Simulation summary

A (112̄0) slab of CuPt-ordered Ga₀.₅Al₀.₅As (10.1 Å thick film) was studied in DFT-PBE (remark: doubtful: it includes the strain energy of another functional's geometry), where its surface energy equals 0.6 J/m2.
The (010) surface of W3Mo [Cmmm] (4.5 Å film) was studied in EAM (force field), where its surface energy equals 2.5 J/m2.
Within DFT-PBEsol, a (100) slab of HfGeO₄ [Cmmm] (9.8 Å thick film) is found to have a surface energy of 1.1 J/m2.
A (110) slab of Na₄H₃F [P4/mmm] (4.8 Å thick film) was studied in DFT-PBE, where its surface energy equals 0.2 J/m2.
Within AM05, a (0001) slab of β-Si₃N₄ (5.8 Å thick film) (remark: doubtful: it includes the strain energy of another functional's geometry) is found to have a surface energy of 2.8 J/m2. Experiment gives Si3N4 (phase not stated) a mean surface energy of 1.8 J/m² (clean powder).
Within DFT (r2SCAN), a (112̄0) slab of ordered In₀.₅Al₀.₅N [P3m1] (6.7 Å thick film) (remark: doubtful: it includes the strain energy of another functional's geometry) is found to have a surface energy of 1.5 J/m2.
The (001) surface of NbIrSi [Pnma] (7.3 Å film) was studied in DFT (LDA) (remark: doubtful: it includes the strain energy of another functional's geometry), where its surface energy equals 3.3 J/m2.
Within DFT-PBEsol, the (010) surface of HfZrN2 [C2/m] (8.0 Å film) is found to have a surface energy of 3.0 J/m2.
Within MACE-MPA-0 (machine-learned potential), a (112̄0) slab of NbSi₂C₃ [P3m1] (4.7 Å thick film) is found to have a surface energy of 2.0 J/m2.
A (001) slab of InVO₃ [Pnma] (10.4 Å thick film) was studied in DFT (r2SCAN) (remark: doubtful: it includes the strain energy of another functional's geometry), where its surface energy equals 1.3 J/m2.
A (101̄0) slab of CsTlI₂ [P3̄m1] (4.5 Å thick film) was studied in DFT-PBE, where its surface energy equals 0.1 J/m2.
A (110) slab of Cs₂RbI₃ [I4/mmm] (15.1 Å thick film) was studied in PBE+D3 (remark: doubtful: it includes the strain energy of another functional's geometry), where its surface energy equals 0.1 J/m2.
Within DFT-PBE, the (11-20) surface of CdHgSe2 [P3m1] (8.8 Å film) is found to have a surface energy of 0.2 J/m2.
A (001) slab of Nb₃CN₂ [Immm] (9.5 Å thick film) was studied in DFT-PBE, where its surface energy equals 1.7 J/m2.
Within DFT (r2SCAN), a (001) slab of FeB-type TiSi (7.4 Å thick film) (remark: doubtful: it includes the strain energy of another functional's geometry) is found to have a surface energy of 2.6 J/m2.
The (100) surface of CoPtGe2 [Pmn21] (5.4 Å film) was studied in revPBE (remark: doubtful: it includes the strain energy of another functional's geometry), where its surface energy equals 1.3 J/m2.